Calculated properties

Q: What does a calculation of effective masses (r2SCAN on HSE06's structure, without spin-orbit coupling) give for ordered Sn0.5Si0.5O2 (I4_1/amd, no. 141)?
A: The lowest hole effective mass in any crystal direction is 1.87 mₑ, the highest hole effective mass in any crystal direction is 5.93 mₑ, the VB1–VB2 splitting at the VBM is 0.34 eV, the closest approach in energy of the next band to the lowest conduction band in the vicinity of the CBM is 1.94 eV and the minimum splitting between the top two valence bands near the VBM is 0.26 eV.

Q: What does a calculation of effective masses (r2SCAN on HSE06's structure, without spin-orbit coupling) give for Rb2RhInH6 (Fm-3m)?
A: The lowest hole effective mass in any crystal direction is 0.18 mₑ, the highest hole effective mass in any crystal direction is 0.18 mₑ, the VB1–VB2 splitting at the VBM is 1.16 eV, the closest approach in energy of the next band to the lowest conduction band in the vicinity of the CBM is 0.00 eV, the minimum splitting between the top two valence bands near the VBM is 1.06 eV and the splitting between the spin-up and spin-down conduction band minima is 0.00 eV.

Task: estimate the a calculation of effective masses (r2SCAN on HSE06's structure, without spin-orbit coupling) result for ordered Mg0.5Zn0.5O (I4_1/amd, no. 141).
Answer: lowest hole effective mass in any crystal direction 0.64 mₑ, VB1–VB2 splitting at the VBM 0.02 eV, closest approach in energy of the next band to the lowest conduction band in the vicinity of the CBM 3.30 eV and minimum splitting between the top two valence bands near the VBM 0.00 eV

Q: What does a calculation of effective masses (r2SCAN on HSE06's structure, without spin-orbit coupling) give for the gallium aluminum oxide GaAlO3 (R32, no. 155)?
A: The lowest hole effective mass in any crystal direction is 2.60 mₑ, the highest hole effective mass in any crystal direction is 2.89 mₑ, the VB1–VB2 splitting at the VBM is 0.28 eV, the closest approach in energy of the next band to the lowest conduction band in the vicinity of the CBM is 3.50 eV and the minimum splitting between the top two valence bands near the VBM is 0.04 eV.

Q: What does a calculation of effective masses (r2SCAN on HSE06+D3's structure, without spin-orbit coupling) give for vacancy-ordered double perovskite potassium hexabromopalladate(IV)?
A: The lowest hole effective mass in any crystal direction is 1.28 mₑ, the highest hole effective mass in any crystal direction is 1.28 mₑ, the VB1–VB2 splitting at the VBM is 0.00 eV, the closest approach in energy of the next band to the lowest conduction band in the vicinity of the CBM is 1.17 eV, the minimum splitting between the top two valence bands near the VBM is 0.00 eV and the maximum electron or hole effective mass over all directions (r2SCAN) is 1.28 mₑ.

Q: What does a calculation of effective masses (r2SCAN on HSE06+D3's structure, without spin-orbit coupling) give for GaSeCl (Pca2_1, no. 29)?
A: The lowest hole effective mass in any crystal direction is 0.79 mₑ, the highest hole effective mass in any crystal direction is 4.65 mₑ, the VB1–VB2 splitting at the VBM is 0.09 eV, the closest approach in energy of the next band to the lowest conduction band in the vicinity of the CBM is 0.36 eV and the minimum splitting between the top two valence bands near the VBM is 0.00 eV.

Task: estimate the a calculation of effective masses (r2SCAN on HSE06's structure, without spin-orbit coupling) result for the sodium lead lanthanum selenide NaPb2LaSe4 (I4/mmm, no. 139).
Answer: lowest hole effective mass in any crystal direction 0.17 mₑ, highest hole effective mass in any crystal direction 0.40 mₑ, VB1–VB2 splitting at the VBM 0.11 eV, closest approach in energy of the next band to the lowest conduction band in the vicinity of the CBM 0.23 eV, minimum splitting between the top two valence bands near the VBM 0.03 eV and splitting between the spin-up and spin-down conduction band minima 0.00 eV

Q: What does a calculation of effective masses (r2SCAN on HSE06's structure, without spin-orbit coupling) give for NaSi2N3 (Cmc2_1, no. 36)?
A: The lowest hole effective mass in any crystal direction is 0.90 mₑ, the highest hole effective mass in any crystal direction is 4.03 mₑ, the VB1–VB2 splitting at the VBM is 0.61 eV, the smallest r²SCAN direct gap between the first and second conduction bands near the band edge is 0.57 eV and the minimum splitting between the top two valence bands near the VBM is 0.21 eV.

Task: estimate the a calculation of effective masses (r2SCAN on HSE06+D3's structure, without spin-orbit coupling) result for molybdenum sulfide selenide (P-6m2, no. 187).
Answer: lowest hole effective mass in any crystal direction 0.62 mₑ, highest hole effective mass in any crystal direction 1.18 mₑ, VB1–VB2 splitting at the VBM 0.99 eV, closest approach in energy of the next band to the lowest conduction band in the vicinity of the CBM 0.73 eV and minimum splitting between the top two valence bands near the VBM 0.39 eV

Q: What does a calculation of effective masses (r2SCAN on HSE06's structure, without spin-orbit coupling) give for the yttrium zinc nitride YZn3N3 (P6_3/m, no. 176)?
A: The lowest hole effective mass in any crystal direction is 0.17 mₑ, the highest hole effective mass in any crystal direction is 1.25 mₑ, the VB1–VB2 splitting at the VBM is 1.22 eV, the closest approach in energy of the next band to the lowest conduction band in the vicinity of the CBM is 0.65 eV, the minimum splitting between the top two valence bands near the VBM is 0.97 eV and the direction-averaged effective mass of electrons or holes, whichever is heavier (r2SCAN) is 0.41 mₑ.

In the lab, CuI (γ, F-43m) shows a hole mass of 1.4 m_e.
Task: estimate the a calculation of effective masses (r2SCAN on HSE06+D3's structure, without spin-orbit coupling) result for copper(I) iodide (C2/m, no. 12).
Answer: lowest hole effective mass in any crystal direction 0.35 mₑ, highest hole effective mass in any crystal direction 2.73 mₑ, VB1–VB2 splitting at the VBM 0.09 eV, closest approach in energy of the next band to the lowest conduction band in the vicinity of the CBM 0.50 eV and minimum splitting between the top two valence bands near the VBM 0.00 eV

Task: estimate the a calculation of effective masses (r2SCAN on HSE06's structure, without spin-orbit coupling) result for palladium thiophosphate (P-3m1, no. 164).
Answer: lowest hole effective mass in any crystal direction 2.34 mₑ, highest hole effective mass in any crystal direction 2.90 mₑ, VB1–VB2 splitting at the VBM 0.00 eV, closest approach in energy of the next band to the lowest conduction band in the vicinity of the CBM 0.32 eV, minimum splitting between the top two valence bands near the VBM 0.00 eV and direction-averaged effective mass of electrons or holes, whichever is heavier (r2SCAN) 2.50 mₑ

Q: What does a calculation of effective masses (r2SCAN on HSE06's structure, without spin-orbit coupling) give for TlSr2SbO6 (R3, no. 146)?
A: The lowest hole effective mass in any crystal direction is 9.96 mₑ, the highest hole effective mass in any crystal direction is 13.18 mₑ, the VB1–VB2 splitting at the VBM is 0.17 eV, the closest approach in energy of the next band to the lowest conduction band in the vicinity of the CBM is 3.36 eV and the minimum splitting between the top two valence bands near the VBM is 0.00 eV.

Q: What does a calculation of effective masses (r2SCAN on HSE06's structure, without spin-orbit coupling) give for Sr2YSbO6 (Fm-3m, no. 225)?
A: The lowest hole effective mass in any crystal direction is 2.08 mₑ, the highest hole effective mass in any crystal direction is 2.08 mₑ, the VB1–VB2 splitting at the VBM is 0.00 eV, the smallest r²SCAN direct gap between the first and second conduction bands near the band edge is 0.90 eV and the minimum splitting between the top two valence bands near the VBM is 0.00 eV.

Task: estimate the a calculation of effective masses (r2SCAN on HSE06's structure, without spin-orbit coupling) result for the potassium lithium cadmium oxide KLiCd3O4 (Cm, no. 8).
Answer: lowest hole effective mass in any crystal direction 2.54 mₑ, highest hole effective mass in any crystal direction 3.97 mₑ, VB1–VB2 splitting at the VBM 0.02 eV, closest approach in energy of the next band to the lowest conduction band in the vicinity of the CBM 3.69 eV, minimum splitting between the top two valence bands near the VBM 0.01 eV and splitting between the spin-up and spin-down conduction band minima 0.00 eV

Task: estimate the a calculation of effective masses (r2SCAN on HSE06+D3's structure, without spin-orbit coupling) result for YMgCI (P-3m1).
Answer: lowest hole effective mass in any crystal direction 0.45 mₑ, highest hole effective mass in any crystal direction 2.30 mₑ, hole density-of-states effective mass 1.40 mₑ, VB1–VB2 splitting at the VBM 0.00 eV and minimum splitting between the top two valence bands near the VBM 0.00 eV